Relaxed structures from a DFT study of interstitial H near the interface of amorphous SiO2 on β-Ga2O3(010)

They can include metastable forms and reference structures, such as a clean host or a free molecule. Learned potentials proposed many of the starting structures, and made any amorphous part.

A periodic cell (Ga64HO176Si40, charge +1), relaxed in r2SCAN:
281
Lattice="12.2476 0 0 -2.7362 11.2917 0 0 0 24.9266" pbc="T T T"
O 1.239 3.137 0.156
O 8.732 5.139 0.333
Ga 9.803 6.714 0.44
O 9.936 2.719 0.462
Ga 6.692 5.052 0.479
O 7.639 10.493 0.521
Ga 0.203 4.558 0.616
O 5.141 4.137 0.669
O 6.086 1.364 0.84
O 4.58 7.041 0.779
O 8.409 8.046 0.756
O 3.951 9.651 0.793
Ga 4.142 0.776 0.886
O 1.103 6.136 0.861
O 2.227 0.681 1.019
O 0.594 8.854 0.998
Ga 5.577 10.346 1.004
Ga -2.138 11.195 0.987
Ga 2.863 6.421 1.207
O -1.492 6.816 2.026
O -0.72 4.121 2.196
O 6.839 5.811 2.224
Ga 0.401 7.476 2.202
O -2.219 9.771 2.175
O 0 1.161 2.3
O 3.785 2.118 2.344
Ga 4.443 3.834 2.301
O 6.331 8.919 2.333
Ga 2.923 9.509 2.257
Ga 7.096 1.516 2.441
O 7.814 3.209 2.367
Ga 9.744 3.396 2.4
Ga 5.657 7.195 2.392
O 1.8 10.931 2.425
O 8.357 0.175 2.512
Ga 1.864 1.77 2.483
O 3.151 5.13 2.48
O 2.432 7.703 2.516
Ga 8.277 9.069 2.47
O 9.232 4.819 3.704
Ga 9.886 6.559 3.684
Ga -1.089 9.93 3.713
Ga 11.232 0.878 3.782
O 10.01 2.243 3.83
Ga 0.28 4.299 3.764
Ga 7.238 4.544 3.765
O 0.869 6.05 3.832
O 8.589 7.86 3.829
O 0.041 8.504 3.781
O 7.825 10.421 3.849
O 2.281 0.394 3.89
O 1.543 2.971 3.857
O 5.404 3.972 3.866
O 4.724 6.917 3.919
O 3.962 9.628 3.853
Ga 4.301 0.657 3.974
O 6.112 1.29 3.953
Ga 2.866 6.317 4.01
Ga 5.787 10.201 3.958
O -0.05 1.079 5.341
O 7.752 3.18 5.332
O -0.701 4.027 5.294
O 7.011 5.685 5.327
O -1.461 6.715 5.282
O -2.059 9.694 5.291
Ga 1.782 1.691 5.374
O 3.764 1.97 5.383
Ga 9.721 3.415 5.367
Ga 4.397 3.733 5.421
O 3.148 5.087 5.441
Ga 5.777 7.037 5.436
Ga 0.367 7.334 5.352
O 2.354 7.61 5.411
O 6.348 8.824 5.358
Ga 8.353 9.079 5.378
Ga 2.98 9.369 5.382
O 1.73 10.713 5.445
O 8.348 0.058 5.462
Ga 7.137 1.433 5.471
O 9.957 2.17 6.816
O 1.552 2.859 6.847
Ga 0.326 4.217 6.813
O 9.223 4.704 6.801
Ga 9.775 6.478 6.818
O 8.567 7.861 6.823
Ga -1.06 9.85 6.848
O 2.287 0.335 6.893
Ga 11.199 0.835 6.867
Ga 7.222 4.474 6.865
O 0.897 5.976 6.877
O 0.122 8.458 6.897
O 3.964 9.537 6.927
Ga 5.812 10.111 6.929
O 7.838 10.373 6.869
Ga 4.264 0.587 6.992
O 6.082 1.171 6.95
O 5.377 3.893 6.97
Ga 2.916 6.238 6.982
O 4.778 6.831 6.956
Ga 1.789 1.647 8.322
O 7.734 3.065 8.322
Ga 9.738 3.301 8.329
O -0.683 3.928 8.308
Ga 8.333 9.05 8.341
O 8.315 0.03 8.427
O -0.02 0.968 8.387
O 7.104 5.664 8.376
O -1.496 6.613 8.375
Ga 0.348 7.213 8.429
O 2.344 7.554 8.414
O 6.327 8.798 8.39
O -2.066 9.604 8.374
Ga 7.046 1.351 8.507
O 3.763 1.939 8.477
O 3.142 5.039 8.464
Ga 5.823 6.983 8.5
Ga 2.951 9.315 8.462
O 1.712 10.678 8.521
Ga 4.437 3.731 8.613
O 9.32 4.548 9.745
O 10.078 2.072 9.832
O 1.44 2.745 9.82
Ga 0.274 4.153 9.842
O 8.513 7.776 9.757
Ga 11.258 0.722 9.942
Ga 7.365 4.35 9.881
O 0.887 5.873 9.915
Ga 9.72 6.369 9.886
Ga -1.094 9.682 9.938
Ga 5.799 10.126 9.871
O 7.812 10.332 9.867
O 2.251 0.168 9.966
O 6.014 1.169 10.027
Ga 2.884 6.261 9.97
O 4.779 6.867 9.987
O -0.081 8.197 10.018
O 3.95 9.584 9.973
Ga 4.206 0.587 10.065
O 5.519 4.092 10.071
O 7.859 3.081 11.231
Ga 1.751 1.62 11.28
Ga 9.729 3.171 11.31
O 3.481 5.048 11.343
O 2.372 7.542 11.311
Ga 8.122 8.73 11.303
O 3.593 1.844 11.424
O -0.651 3.798 11.425
Ga 5.306 5.736 11.363
O 7.239 5.702 11.387
O 9.901 9.56 11.387
O 8.17 0.109 11.491
O 6.297 9.132 11.508
O 0.04 0.806 11.596
Ga 6.992 1.539 11.571
Ga 0.575 7.145 11.643
Ga 3.073 9.185 11.57
O 9.862 6.151 11.693
O 1.613 10.399 11.749
Ga 3.449 3.494 12.183
Si 8.424 6.226 12.477
Si -2.261 10.751 12.488
O 1.638 3.145 12.55
Si 5.56 10.157 12.584
O -0.025 8.512 12.706
Si 0.294 4.119 12.777
O 0.593 5.67 12.76
O 8.139 7.756 12.836
O -0.712 11.075 12.843
O 9.816 2.284 12.898
O 5.896 1.534 12.983
O 4.139 9.562 12.979
Si 0.551 9.97 12.955
O 5.086 6.274 13.113
O 4.598 3.757 13.717
O 9.043 10.415 13.707
O 8.517 5.281 13.778
O 6.439 10.625 13.83
O -0.394 3.465 14.077
Si 5.732 2.542 14.185
Si 10.528 2.547 14.306
Si 4.545 5.404 14.315
O 1.086 10.039 14.481
O 7.085 3.275 14.561
Si 7.797 10.863 14.663
O 2.998 5.551 14.804
O 10.815 1.114 15.026
Si 8.296 4.249 14.993
O 9.594 3.379 15.321
O 5.08 1.816 15.447
O 5.529 5.459 15.566
O 1.301 7.549 15.57
Si 1.268 9.168 15.834
O 7.711 9.93 15.96
Si 2.32 6.365 16.051
O 7.935 4.982 16.379
O 7.074 7.417 16.415
O 2.681 9.591 16.491
O 5.202 9.248 16.586
Si 6.642 5.898 16.651
O 3.586 7.124 16.739
Si 6.766 8.939 16.809
O 0.152 9.547 16.95
Si 4.626 2.031 16.965
O 3.098 1.523 17.051
O 1.59 5.327 17.093
Si 3.822 8.677 17.165
O 4.704 3.594 17.397
O 5.561 1.205 17.998
O 6.117 5.625 18.165
O 0.791 1.943 18.288
O 10.515 2.242 18.392
O 7.008 9.099 18.384
O 8.746 11.048 18.436
Si 2.305 1.44 18.452
O 7.955 2.094 18.524
Si 1.046 5.544 18.628
Si -0.013 9.738 18.552
Si 5.26 4.376 18.718
O -0.562 5.454 18.76
O 3.706 8.662 18.788
Si 11.71 1.293 18.902
O 1.557 7.036 18.945
O -1.143 8.693 19.018
O -0.493 11.217 18.958
Si 6.506 1.792 19.178
Si 9.244 2.75 19.242
O 9.357 4.353 19.394
O 1.342 9.532 19.417
Si 7.851 10.038 19.354
O 3.07 2.382 19.52
O 6.024 3.279 19.639
Si 2.346 8.276 19.588
O 4.061 4.877 19.676
O 1.565 4.51 19.779
Si 10.536 5.34 19.898
Si 2.953 3.829 20.242
O 9.829 6.751 20.172
Si 10.159 8.315 20.253
O 8.775 9.105 20.266
O 6.471 0.766 20.419
O 6.902 10.883 20.355
O 11.654 1.231 20.544
O 9.25 2.16 20.755
O 2.634 7.886 21.117
Si 10.167 0.897 21.188
O -1.017 4.901 21.321
O -1.374 8.713 21.654
Si 5.77 0.431 21.836
O 4.259 1.016 21.833
O 3.189 3.5 21.825
O 3.223 10.16 22.174
Si 2.847 8.629 22.525
O 10.081 0.641 22.737
Si 3.425 2.113 22.678
Si 11.096 4.235 22.767
O -0.202 2.927 22.851
O 6.535 1.262 22.991
O 1.969 1.502 23.022
O 9.524 3.801 22.953
O 4.056 7.769 23.238
Si -1.87 8.762 23.174
O 8.819 9.314 23.346
O 1.503 8.519 23.423
O 10.373 7.297 23.797
Si 0.779 2.146 23.875
O 6.314 6.222 24.013
O -0.893 9.755 24.012
O 4.112 2.375 24.145
O -0.91 5.008 24.183
Si 5.275 7.423 24.211
O 6.227 8.787 24.293
O 7.489 3.156 24.439
O 1.497 10.89 24.437
O -0.126 0.901 24.502
Ga 10.216 0.949 24.478
Si 7.035 1.559 24.45
Si 9.02 3.731 24.462
Si 0.701 9.507 24.469
H 4.514 3.211 24.56
Si 7.81 9.091 24.561
O 8.342 0.639 24.795

A periodic cell (Ga64HO176Si40, charge +1), relaxed in r2SCAN:
281
Lattice="12.2476 0 0 -2.7362 11.2917 0 0 0 24.9266" pbc="T T T"
O 1.201 3.074 0.147
O 9.985 2.695 0.431
O 8.803 5.093 0.374
O 7.497 10.373 0.417
Ga 9.842 6.715 0.472
Ga 0.234 4.536 0.587
Ga 4.123 0.984 0.667
O 6.119 1.391 0.813
O 5.327 4.275 0.831
O 4.628 6.955 0.759
O 8.4 7.984 0.752
O 4.029 9.594 0.785
O 1.126 6.114 0.853
Ga -2.049 11.099 0.899
O 2.25 0.674 0.995
O 0.534 8.814 0.997
Ga 5.601 10.365 1.026
Ga 7.048 4.537 1.087
Ga 2.883 6.411 1.215
O -1.476 6.786 2.061
O -0.684 4.118 2.185
Ga 0.423 7.454 2.221
Ga 2.933 9.542 2.218
O -2.219 9.729 2.151
O 0.012 1.089 2.252
O 3.78 2.136 2.337
O 7.827 3.221 2.3
Ga 4.437 3.837 2.327
O 6.354 8.877 2.336
O 1.852 10.982 2.35
Ga 7.076 1.476 2.413
Ga 1.853 1.744 2.447
Ga 9.823 3.375 2.385
O 7.036 5.853 2.437
Ga 5.714 7.133 2.36
O 8.382 0.188 2.521
O 3.137 5.124 2.498
O 2.45 7.718 2.49
Ga 8.285 9.028 2.471
Ga 11.254 0.853 3.746
O 9.262 4.774 3.74
Ga 9.896 6.535 3.71
Ga -1.087 9.919 3.697
O 10.016 2.222 3.808
O 1.54 2.946 3.832
Ga 0.316 4.301 3.757
O 0.886 6.058 3.829
O 0.052 8.501 3.788
O 3.98 9.632 3.832
O 7.832 10.401 3.839
O 2.287 0.381 3.867
Ga 4.304 0.661 3.899
O 6.124 1.329 3.939
O 5.426 3.996 3.907
O 4.757 6.897 3.896
O 8.624 7.855 3.855
Ga 7.255 4.583 3.962
Ga 2.891 6.33 4.012
Ga 5.803 10.182 3.96
O -0.047 1.078 5.318
O 7.767 3.189 5.335
O -0.676 4.025 5.283
O -1.445 6.702 5.301
O -2.046 9.698 5.288
Ga 1.791 1.682 5.35
O 3.773 1.968 5.366
Ga 9.752 3.418 5.362
Ga 4.398 3.73 5.445
O 3.158 5.095 5.448
O 7.031 5.726 5.447
Ga 5.763 7.056 5.445
Ga 0.38 7.342 5.358
O 2.371 7.62 5.402
O 6.356 8.827 5.365
Ga 8.37 9.08 5.384
Ga 2.99 9.385 5.358
O 1.749 10.733 5.407
O 8.359 0.061 5.453
Ga 7.146 1.432 5.459
Ga 11.209 0.839 6.849
O 9.967 2.177 6.81
O 1.563 2.858 6.827
Ga 0.343 4.221 6.809
O 9.234 4.703 6.816
Ga 9.786 6.481 6.837
O 8.587 7.871 6.836
Ga -1.049 9.855 6.845
O 2.297 0.339 6.879
O 6.093 1.187 6.938
Ga 7.23 4.478 6.945
O 0.909 5.981 6.877
O 0.134 8.463 6.902
O 3.971 9.547 6.912
Ga 5.82 10.12 6.927
O 7.846 10.378 6.865
Ga 4.274 0.596 6.955
O 5.383 3.899 6.995
Ga 2.921 6.242 6.991
O 4.777 6.842 6.971
Ga 1.799 1.654 8.306
O 7.742 3.072 8.334
Ga 9.753 3.31 8.331
O -0.669 3.934 8.303
Ga 8.344 9.06 8.348
O 8.321 0.039 8.422
O -0.011 0.975 8.37
O 7.111 5.676 8.429
O -1.486 6.616 8.393
Ga 0.357 7.22 8.437
O 2.352 7.562 8.415
O 6.335 8.807 8.391
Ga 2.958 9.325 8.448
O -2.054 9.613 8.373
Ga 7.049 1.356 8.502
O 3.77 1.946 8.469
O 3.147 5.044 8.475
Ga 5.827 6.997 8.514
O 1.725 10.692 8.496
Ga 4.441 3.735 8.635
O 10.091 2.077 9.828
O 1.448 2.75 9.807
Ga 0.284 4.16 9.84
O 9.329 4.55 9.758
O 8.525 7.785 9.766
Ga 11.275 0.729 9.929
Ga 7.372 4.358 9.922
O 0.895 5.88 9.917
Ga 9.727 6.374 9.902
Ga -1.083 9.688 9.938
Ga 5.806 10.136 9.87
O 7.822 10.342 9.863
O 2.262 0.174 9.956
Ga 4.21 0.601 10.04
O 6.02 1.177 10.022
Ga 2.89 6.271 9.978
O 4.784 6.878 9.999
O -0.067 8.207 10.024
O 3.954 9.593 9.964
O 5.523 4.094 10.095
O 7.871 3.077 11.244
Ga 1.763 1.628 11.269
Ga 9.743 3.167 11.314
O 2.378 7.551 11.315
Ga 8.133 8.741 11.308
O 3.605 1.853 11.407
O -0.64 3.801 11.424
O 3.486 5.063 11.353
O 7.242 5.706 11.415
Ga 5.308 5.755 11.382
O 9.912 9.569 11.386
O 8.173 0.115 11.488
O 6.308 9.142 11.505
O 0.055 0.815 11.585
Ga 6.989 1.54 11.575
Ga 3.078 9.196 11.565
O 9.865 6.156 11.709
Ga 0.583 7.154 11.653
O 1.62 10.403 11.751
Ga 3.463 3.499 12.175
O 1.651 3.15 12.542
Si 8.43 6.239 12.498
Si -2.248 10.762 12.484
Si 5.567 10.164 12.582
O -0.02 8.518 12.713
Si 0.305 4.121 12.777
O 0.6 5.673 12.761
O 8.146 7.773 12.844
O -0.7 11.083 12.845
O 9.832 2.284 12.902
O 5.894 1.537 12.989
O 4.146 9.566 12.974
Si 0.562 9.975 12.961
O 5.088 6.298 13.128
O 4.611 3.771 13.702
O 9.047 10.432 13.698
O 8.522 5.308 13.808
O 6.444 10.635 13.828
O -0.379 3.463 14.077
Si 5.739 2.556 14.184
Si 10.539 2.551 14.312
Si 4.547 5.41 14.318
O 7.104 3.277 14.543
O 1.102 10.04 14.485
Si 7.803 10.868 14.661
O 3.001 5.556 14.806
O 10.817 1.117 15.035
Si 8.302 4.254 15.005
O 9.608 3.391 15.322
O 5.076 1.859 15.454
O 5.531 5.431 15.569
O 1.313 7.553 15.585
Si 1.282 9.173 15.844
O 7.724 9.916 15.944
Si 2.335 6.37 16.061
O 7.925 4.963 16.4
O 7.062 7.402 16.385
O 2.697 9.592 16.504
O 5.223 9.262 16.616
Si 6.633 5.887 16.659
O 3.61 7.131 16.735
Si 6.787 8.924 16.801
Si 4.624 2.062 16.975
O 0.16 9.561 16.952
O 3.101 1.543 17.061
O 1.619 5.324 17.104
Si 3.84 8.68 17.178
O 4.688 3.619 17.427
O 5.571 1.231 17.989
O 6.105 5.641 18.176
O 0.797 1.966 18.289
O 10.521 2.261 18.373
O 7.08 9.056 18.369
O 8.757 11.062 18.404
Si 2.312 1.465 18.466
O 7.961 2.125 18.505
Si 1.07 5.553 18.636
Si 0.005 9.764 18.554
Si 5.255 4.392 18.75
O -0.542 5.47 18.752
O 3.725 8.655 18.801
Si 11.713 1.306 18.882
O 1.562 7.058 18.922
O -0.491 11.236 18.959
O -1.102 8.707 19.052
Si 6.518 1.81 19.17
Si 9.252 2.775 19.224
Si 7.883 10.04 19.33
O 9.379 4.378 19.397
O 1.372 9.565 19.4
O 3.071 2.403 19.536
O 6.043 3.294 19.647
Si 2.349 8.291 19.583
O 4.077 4.881 19.736
O 1.585 4.536 19.803
Si 10.565 5.36 19.895
O 9.873 6.774 20.21
Si 2.958 3.832 20.299
Si 10.195 8.344 20.285
O 8.816 9.145 20.273
O 6.899 10.882 20.3
O 6.477 0.772 20.401
O 11.646 1.229 20.522
O 9.248 2.167 20.731
Si 10.154 0.891 21.148
O 2.58 7.893 21.12
O -0.966 4.901 21.302
O -1.359 8.752 21.699
Si 5.741 0.459 21.808
O 4.245 1.05 21.806
O 3.168 3.492 21.878
O 3.131 10.181 22.148
Si 2.668 8.683 22.517
O 10.052 0.618 22.692
Si 11.124 4.223 22.736
Si 3.424 2.093 22.757
O -0.235 2.882 22.843
O 9.535 3.832 22.901
O 6.559 1.262 22.955
O 1.932 1.46 22.983
Si -1.886 8.773 23.207
O 1.267 8.576 23.324
O 8.782 9.241 23.326
O 3.785 7.854 23.377
O 5.779 6 23.525
H 5.349 5.155 23.727
O 10.431 7.311 23.842
Si 0.755 2.089 23.852
Si 5.09 7.338 24.116
O 6.278 8.45 24.12
O -1.012 9.822 24.125
O 4.087 2.308 24.193
O -0.9 4.983 24.165
Ga 10.211 0.883 24.433
Si 7.047 1.565 24.412
O 7.554 3.15 24.437
Si 9.096 3.717 24.418
O -0.148 0.826 24.48
Si 7.757 8.957 24.512
Si 0.628 9.528 24.501
O 1.516 10.837 24.467
O 8.345 0.644 24.785

A periodic cell (Ga64HO176Si40, net moment 1 μB), relaxed in r2SCAN:
281
Lattice="12.2476 0 0 -2.7362 11.2917 0 0 0 24.9266" pbc="T T T"
O 1.152 3.069 0.147
O 9.991 2.687 0.418
O 8.808 5.098 0.366
O 7.507 10.39 0.416
Ga 9.822 6.734 0.521
Ga 0.143 4.502 0.607
Ga 4.138 0.974 0.682
O 6.123 1.401 0.811
O 5.362 4.26 0.832
O 4.834 7.047 0.783
O 8.398 8.012 0.769
O 4.028 9.65 0.768
Ga -2.066 11.135 0.934
O 2.252 0.682 1.002
O 0.923 6.065 1.02
Ga 2.824 6.281 0.959
O 0.558 8.848 1.027
Ga 5.611 10.372 1.034
Ga 7.068 4.564 1.101
O -1.534 6.812 2.116
O -0.742 4.079 2.225
Ga 0.438 7.447 2.226
Ga 2.917 9.482 2.182
O -2.214 9.748 2.164
O 0.013 1.113 2.271
O 3.794 2.14 2.348
O 7.838 3.217 2.306
Ga 4.424 3.867 2.307
O 1.879 10.975 2.346
Ga 7.071 1.471 2.409
Ga 1.87 1.766 2.449
Ga 9.791 3.345 2.416
Ga 5.756 7.155 2.361
O 2.471 7.655 2.415
O 6.378 8.926 2.381
O 8.399 0.209 2.524
O 3.114 5.123 2.451
O 7.085 5.858 2.472
Ga 8.296 9.044 2.492
Ga 9.864 6.531 3.744
Ga -1.067 9.921 3.7
Ga 11.261 0.866 3.768
O 1.534 2.954 3.839
Ga 0.31 4.316 3.757
O 9.251 4.76 3.802
O 0.076 8.509 3.794
O 3.978 9.628 3.815
O 2.295 0.39 3.871
Ga 4.315 0.66 3.884
O 6.128 1.337 3.942
O 9.995 2.203 3.85
O 5.429 4 3.898
O 0.882 6.058 3.885
Ga 2.902 6.35 3.913
O 4.785 6.902 3.891
O 8.608 7.871 3.886
O 7.852 10.419 3.876
Ga 7.247 4.596 3.976
Ga 5.803 10.184 3.95
O -0.034 1.09 5.338
Ga 1.8 1.697 5.347
O -0.675 4.023 5.295
O -1.449 6.714 5.321
Ga 2.995 9.386 5.341
O -2.033 9.706 5.293
O 3.779 1.976 5.375
O 7.756 3.197 5.367
Ga 9.747 3.433 5.372
Ga 4.395 3.749 5.428
O 3.17 5.12 5.415
Ga 5.761 7.066 5.441
Ga 0.392 7.336 5.351
O 2.387 7.622 5.392
O 6.355 8.841 5.39
Ga 8.374 9.098 5.393
O 1.755 10.739 5.403
O 8.356 0.063 5.453
Ga 7.149 1.437 5.457
O 7.032 5.736 5.469
O 9.965 2.185 6.825
O 1.573 2.872 6.833
Ga 0.348 4.231 6.808
O 9.236 4.711 6.845
Ga -1.037 9.861 6.846
O 2.304 0.348 6.89
Ga 4.278 0.608 6.935
Ga 11.212 0.852 6.859
O 6.097 1.195 6.942
Ga 7.227 4.481 6.947
O 0.913 5.989 6.895
Ga 2.925 6.258 6.949
Ga 9.787 6.491 6.851
O 8.592 7.884 6.851
O 0.142 8.467 6.905
O 3.968 9.559 6.909
Ga 5.82 10.121 6.919
O 7.853 10.391 6.884
O 5.379 3.907 6.992
O 4.782 6.856 6.975
Ga 1.801 1.667 8.302
Ga 9.756 3.325 8.334
O -0.661 3.94 8.31
O 8.327 0.042 8.425
O -0.006 0.987 8.383
O 7.741 3.08 8.353
O 7.109 5.678 8.441
O -1.48 6.624 8.408
Ga 0.365 7.229 8.434
O 2.356 7.575 8.418
O 6.34 8.815 8.404
Ga 8.352 9.071 8.351
Ga 2.958 9.338 8.441
O -2.044 9.624 8.38
Ga 7.056 1.36 8.499
O 3.773 1.961 8.478
O 3.149 5.065 8.461
Ga 5.83 7.005 8.509
O 1.727 10.708 8.492
Ga 4.439 3.755 8.625
O 10.091 2.085 9.837
O 1.459 2.759 9.813
Ga 0.294 4.168 9.842
O 9.333 4.556 9.773
O 8.532 7.794 9.773
Ga 11.277 0.739 9.938
Ga 7.367 4.361 9.923
O 0.899 5.89 9.929
Ga 9.731 6.381 9.912
Ga -1.072 9.695 9.941
Ga 5.806 10.135 9.865
O 7.829 10.349 9.88
O 2.27 0.18 9.968
Ga 4.213 0.632 10.011
O 6.027 1.185 10.022
Ga 2.894 6.289 9.957
O 4.787 6.891 9.998
O -0.056 8.215 10.03
O 3.951 9.605 9.964
O 5.516 4.101 10.1
Ga 1.772 1.63 11.269
O 7.868 3.09 11.258
Ga 9.743 3.185 11.313
O 3.48 5.078 11.348
O 2.39 7.554 11.318
Ga 8.136 8.756 11.307
O 3.615 1.855 11.412
O -0.631 3.807 11.428
O 7.239 5.716 11.418
Ga 5.304 5.765 11.375
O 9.922 9.573 11.394
O 8.178 0.122 11.491
O 6.306 9.145 11.506
O 0.065 0.82 11.596
Ga 6.994 1.545 11.573
Ga 3.078 9.204 11.565
O 9.862 6.157 11.721
Ga 0.596 7.154 11.652
O 1.623 10.398 11.775
Ga 3.471 3.508 12.156
O 1.662 3.154 12.545
Si 8.424 6.25 12.501
Si -2.239 10.765 12.492
Si 5.568 10.169 12.58
O -0.013 8.507 12.729
Si 0.316 4.123 12.778
O 0.608 5.676 12.771
O 8.147 7.786 12.845
O 9.834 2.299 12.903
O -0.694 11.076 12.865
O 5.905 1.537 12.993
O 4.149 9.571 12.976
Si 0.567 9.965 12.976
O 5.086 6.308 13.125
O 4.62 3.777 13.689
O 9.05 10.439 13.704
O 8.506 5.321 13.814
O 6.445 10.637 13.829
O -0.367 3.461 14.079
Si 5.743 2.561 14.182
Si 10.543 2.561 14.311
Si 4.551 5.412 14.31
O 1.103 10.033 14.504
O 7.11 3.273 14.555
Si 7.803 10.874 14.662
O 3.009 5.557 14.812
O 10.811 1.125 15.036
Si 8.302 4.261 15.008
O 9.616 3.409 15.32
O 5.066 1.869 15.448
O 5.537 5.424 15.559
O 1.325 7.55 15.604
Si 1.292 9.169 15.861
O 7.724 9.926 15.948
Si 2.354 6.37 16.072
O 7.927 4.969 16.404
O 7.052 7.406 16.358
O 2.708 9.591 16.518
Si 6.631 5.892 16.651
O 3.631 7.134 16.738
O 5.235 9.277 16.656
Si 6.799 8.923 16.807
Si 4.619 2.07 16.971
O 0.171 9.553 16.971
O 3.1 1.542 17.062
O 1.644 5.322 17.115
Si 3.85 8.681 17.2
O 4.684 3.627 17.421
O 5.567 1.237 17.983
O 6.097 5.654 18.166
O 0.805 1.951 18.293
O 10.524 2.208 18.35
O 7.131 9.015 18.37
O 8.794 11.025 18.409
Si 2.322 1.46 18.474
O 7.963 2.101 18.486
Si 1.085 5.547 18.645
Si 0.017 9.754 18.575
Si 5.256 4.399 18.744
O -0.528 5.455 18.738
O 3.73 8.646 18.82
Si 11.725 1.275 18.879
O 1.572 7.053 18.937
O -0.472 11.232 18.97
O -1.094 8.699 19.065
Si 6.519 1.812 19.164
Si 9.261 2.739 19.201
Si 7.914 10.009 19.34
O 9.393 4.344 19.353
O 1.382 9.555 19.419
O 3.083 2.406 19.533
O 6.063 3.305 19.625
Si 2.359 8.281 19.614
O 4.082 4.88 19.736
O 1.592 4.528 19.81
Si 10.567 5.331 19.87
O 9.868 6.744 20.171
Si 2.968 3.829 20.311
Si 10.211 8.308 20.299
O 8.84 9.127 20.302
O 6.914 10.859 20.285
O 6.472 0.786 20.399
O 11.653 1.207 20.515
O 9.256 2.14 20.708
Si 10.16 0.866 21.143
O 2.598 7.88 21.142
O -0.981 4.862 21.276
O -1.327 8.667 21.71
Si 5.74 0.465 21.814
O 4.246 1.061 21.81
O 3.174 3.49 21.882
O 3.131 10.186 22.119
Si 2.741 8.677 22.54
O 10.057 0.593 22.683
Si 11.101 4.176 22.71
Si 3.427 2.096 22.774
O -0.247 2.842 22.812
O 9.511 3.787 22.873
O 6.561 1.27 22.954
O 1.933 1.464 22.986
Si -1.829 8.751 23.231
O 3.922 7.918 23.338
O 8.861 9.271 23.349
O 1.355 8.552 23.372
O 5.806 5.976 23.522
Si 0.745 2.081 23.849
H 5.364 5.167 23.824
O 10.458 7.302 23.897
O 6.367 8.466 24.015
O -0.945 4.928 24.135
Si 5.179 7.344 24.134
O -0.935 9.81 24.09
O 4.083 2.307 24.209
Ga 10.205 0.887 24.427
Si 7.054 1.575 24.413
O 7.565 3.153 24.44
Si 9.106 3.721 24.41
O -0.148 0.812 24.476
Si 7.796 8.982 24.501
Si 0.681 9.523 24.514
O 1.546 10.848 24.461
O 8.347 0.647 24.778
